Computed values

Sr2AuO3 in C2/m, gap: HSE06, wavelength: 589, thickness: 500; r2SCAN with spin-orbit coupling, by independent particles and with the shift to HSE06's gap, where absorption reaches 1 per μm (remark: by direct transitions alone, 0.10 eV above the indirect gap); photon energy at which absorption reaches 1 per μm with spin-orbit coupling 2.34 eV
Tc3GaAl2Si3 in #59, gap: HSE06, wavelength: 1550, thickness: 500; r2SCAN with spin-orbit coupling, by independent particles and with the shift to HSE06's gap, where absorption reaches 1 per μm (remark: by direct transitions alone, 0.54 eV above the indirect gap); photon energy at which absorption reaches 1 per μm with spin-orbit coupling 1.83 eV
Ca2Bi2O7 in #74, gap: HSE06, wavelength: 430, thickness: 400; r2SCAN with spin-orbit coupling, by independent particles and with the shift to HSE06's gap, where absorption reaches 1 per μm; photon energy at which absorption reaches 1 per μm with spin-orbit coupling 2.19 eV
Mg2Zn5Al2O14H14Br4Cl2F4 in #2, gap: HSE06, wavelength: 589, thickness: 500; r2SCAN with spin-orbit coupling, by independent particles and with the shift to HSE06's gap, where absorption reaches 1 per μm (remark: by direct transitions alone, 0.20 eV above the indirect gap); photon energy at which absorption reaches 1 per μm with spin-orbit coupling 3.15 eV
Zn10Si9As12P4Te4 in #82, gap: HSE06, wavelength: 800, thickness: 500; r2SCAN with spin-orbit coupling, by independent particles and with the shift to HSE06's gap, where absorption reaches 1 per μm; photon energy at which absorption reaches 1 per μm with spin-orbit coupling 2.03 eV